Computed values

formula  space group  system  functional  remark  result  measured
trigonal BaSi₂ (112̄0)  -  t_film = 10.2 Å  DFT (LDA)  doubtful: it includes the strain energy of another functional's geometry  E_surf 0.74 J m-2  -
Ga₃P₂As  Cm, #8  neutral phosphorus-on-arsenic antisite (site 2 of 2), 36-atom host supercell, chemical potentials taken from the elemental phases  DFT (r2SCAN)  -  defect formation energy -0.14 eV  -
ScVC2  R-3m  (11-20) surface, 6.1 Å film  DFT (PBE)  -  ⟨dNN⟩ 1.985 angstrom; slab thickness between the outermost nuclei 4.771 angstrom; minimum interatomic distance 1.888 angstrom  -
BaSrHfTiO₆  Cm, #8  -  MACE-MPA-0 (machine-learned potential)  -  formation enthalpy -3.38 eV per atom  -
AlB2-type ZrB₂ (112̄0)  -  t_film = 7.9 Å  r2SCAN+rVV10  doubtful: it includes the strain energy of another functional's geometry  E_surf 3.81 J m-2  -
rock-salt ZnO (001)  Fm3̄m, #225  t_film = 4.3 Å  DFT (PBEsol)  -  EA 4.42 eV  ZnO (P63mc): electron affinity 4.2 eV (approximate)
HfTiSi₂ (010)  P2₁/m, #11  t_film = 9.3 Å  DFT (PBEsol)  doubtful: it includes the strain energy of another functional's geometry  E_surf 2.15 J m-2  -
In₂PSb (112̄0)  R3m, #160  t_film = 6.7 Å  DFT (PBE)  -  ⟨dNN⟩ 2.644 angstrom; slab thickness between the outermost nuclei 5.280 angstrom; minimum interatomic distance 2.544 angstrom  -
MgGaAlO₄  Imma, #74  neutral oxygen vacancy (next to 1 Al, 2 Ga and 1 Mg), 28-atom host supercell, chemical potentials taken from the elemental phases  DFT (PBEsol)  -  defect formation energy 5.71 eV  -
CuCNSe  R3m, #160  -  DFT (PBEsol)  -  unit-cell parameter a 3.990 angstrom; length of lattice vector c 16.73 angstrom  -
Pt4Pd  C2/m  under +0.5% of biaxial strain in the (001) plane ({311} on the underlying cubic axes)  DFT (PBEsol)  -  unit-cell parameter a 9.217 angstrom; lattice parameter b 2.777 angstrom; length of lattice vector c 6.751 angstrom  -
LaFeSi  -  (100)-oriented slab, thickness: approx. 8 Å, indexing: ordered cell, substitution: Ce for outermost La  DFT (PBEsol)  -  ⟨dNN⟩ 2.437 angstrom; vertical height h between the lowest and highest atoms 6.175 angstrom; minimum distance d_min from a substitution site to any atom in the rest of the slab 2.594 angstrom  -
TiMoN₂  P3̄m1, #164  -  SevenNet-l3i5 (machine-learned potential)  -  bulk modulus K 268 GPa  -
GaS  -  sheet  DFT (PBEsol)  -  ionization energy 6.32 eV  -
Ge2N2O  Cmc21  (010) surface, 8.8 Å film  HSE06@PBE  -  ionization energy 7.46 eV  -
PdPb2  I4/mcm  (101) surface, 8.9 Å film  PET-OMAD-S (machine-learned potential)  -  E_surf 0.55 J m-2  -
V₂CAs MAX phase (112̄0)  -  t_film = 6.1 Å  DFT (r2SCAN)  -  E_surf 2.31 J m-2  -
α-NaS  P-62m  (10-10) surface, 4.4 Å film  DFT (PBE)  -  EA 2.18 eV  -
InGaSeTe  -  neutral tellurium vacancy in a sheet, 36 atoms per supercell  DFT (PBEsol)  -  vertical height h between the lowest and highest atoms 5.508 angstrom; mean outward NN displacement Δr around the defect -0.379 angstrom; largest displacement magnitude among host-lattice atoms 0.468 angstrom  -
MnBi₂Te₄  -  neutral bismuth-on-manganese antisite in a sheet, 28 atoms per supercell  DFT (PBEsol)  -  vertical height h between the lowest and highest atoms 10.97 angstrom; mean outward NN displacement Δr around the defect 0.222 angstrom; largest displacement magnitude among host-lattice atoms 0.284 angstrom  -
CoNiAl5  Cm  (010) surface, 7.0 Å film  DFT (r2SCAN)  -  density of states within about 0.2 eV of the Fermi energy 0.533 states/eV per atom  -
ZnCdC2O6  R-3  Ga substituting for C, 25% Ga  DFT (PBEsol)  -  unit-cell parameter a 4.894 angstrom; length of lattice vector c 15.71 angstrom; average distance from the impurity site to the 3 nearest atoms 1.763 angstrom; volumetric strain based on volume per atom 4.896 %  -
FeCl₃  P312, #149  isolated sheet, 2L  DFT (PBEsol)  -  EA 6.77 eV  -
W (111)  Im3̄m, #229  t_film = 6.4 Å  DFT (PBE)  -  E_surf 3.69 J m-2  W (bcc, Im-3m): mean surface energy 2.8 J/m²
PAsO₄  Pnma, #62  isolated sheet, 2L  HSE06@PBE  -  EA 3.96 eV  -
dhcp Al (101̄0)  P6₃/mmc, #194  t_film = 7.4 Å  PBE+D3(BJ)  -  work function Φ 4.10 eV  Al (phase not stated): work function 4.28 eV (polycrystal or average over low-index faces)
NiAg2Cu3  C2/m  -  PET-OMat-S (machine-learned potential)  -  formation enthalpy 0.14 eV per atom  -
LiAg₃  P6₃/mmc, #194  -  DFT (r2SCAN)  -  mean atomic volume 16.6 Å^3/atom  -
Zn2SeS  P3m1  Fe substituting for Zn (next to 3 S and 1 Se), 1 in 16  DFT (r2SCAN)  -  unit-cell parameter a 3.904 angstrom; length of lattice vector c 12.82 angstrom; average distance from the impurity site to the 4 nearest atoms 2.387 angstrom; volumetric strain based on volume per atom 0.061 %  -
ZnTe  -  (101̄0)-oriented slab, approximately 11 Å thick, with S on the outermost Te sites  PBE+D3  -  ionization energy 5.34 eV  -
HfZrTi₆N₈  Amm2, #38  -  GFN1-xTB (tight binding)  -  Hill shear modulus 112.9 GPa; E_VRH 290.4 GPa; Γ-point frequency of the computational cell's topmost phonon branch 588.3 cm⁻¹; enthalpy of mixing ΔH_mix from the Cmmm end members ZrTi₃N₄ and HfTi₃N₄ 3.851 meV atom⁻¹; Poisson's ratio (Hill) 0.286; aggregate compressional wave velocity VP 7.133 km/s  -
PtTe  R3̄m, #166  isolated sheet, layer count 1  r2SCAN+D3(BJ)  -  ⟨dNN⟩ 2.597 angstrom; vertical height h between the lowest and highest atoms 4.013 angstrom; unit-cell parameter a 3.937 angstrom  -